orthorhombic La$_2$OS$_2$ [Cmc2$_1$, #36], (010) facet, 7.6 Å slab; PBEsol+D3; E$_{vac}$ − E$_{CBM}$: 2.5 eV
trigonal Sn$_3$Sb$_2$Se$_6$ [P$\bar{3}$1m, #162], (10$\bar{1}$0) facet, 12.1 Å slab; PET-MAD-S 1.6 (machine-learned potential) (remark: doubtful: the cell's symmetry or starting geometry may have kept it from a lower structure); surface energy σ: 0.4 J m-2
monoclinic K$_2$HgSeTe [P2$_1$/m, #11]; DD-r2SCANH; calculated widest gap in the density of states around E$_F$: 2.058 eV; calculated energy of the lowest unoccupied state relative to the highest occupied state: 2.058 eV
monoclinic NbPtS$_3$Se [Pm, #6]; r2SCAN+rVV10; calculated bandgap energy: 0.0 eV
rhombohedral Mg$_4$Pt$_2$Ag [R$\bar{3}$m, #166], neutral silver self-interstitial (Ag$_{i}$), 28-atom cell, μ$_i$ = μ$_i$(pure element); r2SCAN+SOC (remark: doubtful: it includes the strain energy of another functional's geometry); formation energy: 0.0 eV
trigonal AgCu$_4$Al$_3$ [P3m1, #156], (11$\bar{2}$0) facet, 5.5 Å slab; DFT-HSE06 (remark: doubtful: it includes the strain energy of another functional's geometry); surface energy σ: 1.1 J m-2
HfRuSi [Pnma], (010) surface, 6.1 Å film; DFT-r2SCAN; calculated bandgap energy: 0.0 eV
Ni8Zn5HgGe2 [Cmmm]; PET-OMat-S (machine-learned potential); compression modulus: 143 GPa